Ba6Au2Al in Fmmm by PET-OMAD-S (machine-learned potential) → softest optical mode frequency at q = 0 (negative if unstable) 36.67 cm⁻¹
Ta8Ni in I4/mmm by PBEsol → softest optical mode frequency at q = 0 (negative if unstable) 85.58 cm⁻¹
ordered TiNiGe0.5Si0.5 in Pmc2_1 by MACE-MPA-0 (machine-learned potential) → softest optical mode frequency at q = 0 (negative if unstable) 99.09 cm⁻¹
Ni2PtF8 in C2/m by PBEsol (remark: not the ground state) → softest optical mode frequency at q = 0 (negative if unstable) 67.65 cm⁻¹
barium metaniobate in Pbam by PBEsol → softest optical mode frequency at q = 0 (negative if unstable) 37.85 cm⁻¹
Fe5Ni7 in C2/m by EAM (force field) → softest optical mode frequency at q = 0 (negative if unstable) 138.7 cm⁻¹
SrNi2ZnF8 in Cmmm by PBEsol → softest optical mode frequency at q = 0 (negative if unstable) 18.95 cm⁻¹
MoPd5 in P-62m by EAM (force field) → softest optical mode frequency at q = 0 (negative if unstable) 71.51 cm⁻¹
SrPdIn in P-62m by PET-MAD-S 1.6 (machine-learned potential) → softest optical mode frequency at q = 0 (negative if unstable) 57.82 cm⁻¹
FeAuSb4 in P21/c by MACE-MPA-0 (machine-learned potential) → softest optical mode frequency at q = 0 (negative if unstable) 47.34 cm⁻¹
Mg5In2Sn2 in C2/m by PET-MAD-S 1.6 (machine-learned potential) → softest optical mode frequency at q = 0 (negative if unstable) 61.90 cm⁻¹
Mg2La2Sb2N in I4/mmm by PBEsol → softest optical mode frequency at q = 0 (negative if unstable) 71.06 cm⁻¹
ZrNiSi in P4/nmm by PBEsol → softest optical mode frequency at q = 0 (negative if unstable) 145.5 cm⁻¹
NiCu5Al4 in Cm by PBEsol → softest optical mode frequency at q = 0 (negative if unstable) 97.88 cm⁻¹
FrCdP in P4/nmm by PET-MAD-S 1.6+D3(BJ) (machine-learned potential) → softest optical mode frequency at q = 0 (negative if unstable) 44.12 cm⁻¹
Ca2CoTeO6 in P21/c by PBEsol → softest optical mode frequency at q = 0 (negative if unstable) 98.39 cm⁻¹
ZrTiSi in I4/mmm by PET-OMAD-S (machine-learned potential) → softest optical mode frequency at q = 0 (negative if unstable) 133.5 cm⁻¹
Ru2Ir2Co in R3m by PBEsol → softest optical mode frequency at q = 0 (negative if unstable) 81.25 cm⁻¹
Pt4Ni5 in C2/m by SevenNet-l3i5 (machine-learned potential) → softest optical mode frequency at q = 0 (negative if unstable) 64.40 cm⁻¹
Rb2AgAuH6 in I4/mmm by PBEsol → softest optical mode frequency at q = 0 (negative if unstable) 51.14 cm⁻¹
Y6RhZn5 in Cmmm by PBEsol → softest optical mode frequency at q = 0 (negative if unstable) 52.32 cm⁻¹
YMn2PN in Cmcm by PET-OMat-S (machine-learned potential) → softest optical mode frequency at q = 0 (negative if unstable) 143.5 cm⁻¹
ordered In0.5Al0.5P0.5Sb0.5 in P3m1 by PBEsol → softest optical mode frequency at q = 0 (negative if unstable) 46.46 cm⁻¹
VPt7 in I4/mmm by PBEsol → softest optical mode frequency at q = 0 (negative if unstable) 84.05 cm⁻¹
LiMgInO3 in Imm2 by SevenNet-0+D3(BJ) (machine-learned potential) → softest optical mode frequency at q = 0 (negative if unstable) 170.3 cm⁻¹
CrIr2Rh in I-4m2 by PBEsol → softest optical mode frequency at q = 0 (negative if unstable) 129.5 cm⁻¹
GaAl2As3 in Pmn2_1 by PBEsol → softest optical mode frequency at q = 0 (negative if unstable) 58.51 cm⁻¹
ordered IrIn0.2Al0.8 in P4/mmm by PBEsol → softest optical mode frequency at q = 0 (negative if unstable) 49.26 cm⁻¹
Zr4Co in Ibam by PBEsol → softest optical mode frequency at q = 0 (negative if unstable) 52.04 cm⁻¹
YNiSn in P-62m by PBEsol → softest optical mode frequency at q = 0 (negative if unstable) 99.41 cm⁻¹
Mn3Co7 in P4/mmm by PET-OMat-S (machine-learned potential) (remark: not the ground state) → softest optical mode frequency at q = 0 (negative if unstable) 78.00 cm⁻¹
RhZnSb in F-43m by PBEsol → softest optical mode frequency at q = 0 (negative if unstable) 147.2 cm⁻¹